Computed values

Task: estimate the r2SCAN+rVV10 result for (cyclopentadienyl)trimethoxohafnium adsorbed on a full inhibitor layer of acetic acid (bound by AcOH + OH* → C2H3O2* + H2O; 6.7 per nm²), less one molecule per cell, on amorphous HfO2 with 6.7 OH per nm² (1.19 nm² cell) (remark: one patch of a glass that a learned potential made).
Answer: closest Hf···H contact, Hf of the molecule to H of an inhibitor 3.13 angstrom, z(Hf, precursor) − z(top heavy atom, undisturbed layer) 1.1 angstrom and net molecular charge in the adsorbed state (Bader partitioning) 0.01 e

Q: What does r2SCAN+rVV10 give for tetrakis(tert-butoxo)hafnium adsorbed on a full inhibitor layer of (dimethylamino)trimethylsilane (bound by SiMe3(NMe2) → SiC5H14N* + ½ H2; 1.9 per nm²) on bare Ru(0001) (1.57 nm² cell)?
A: The closest Hf···H contact, Hf of the molecule to H of an inhibitor is 2.95 angstrom and the z(Hf, precursor) − z(top heavy atom, undisturbed layer) is 3.1 angstrom.